Simulation summary

[LDA] SnCuS2 (P4mm) (remark: doubtful: it includes the strain energy of another functional's geometry): enthalpy of formation = -0.26 eV/atom
[PBE+D3(BJ)] rhombohedral tungsten disulfide, 2D form, layer number N = 1: enthalpy of formation = -0.85 eV/atom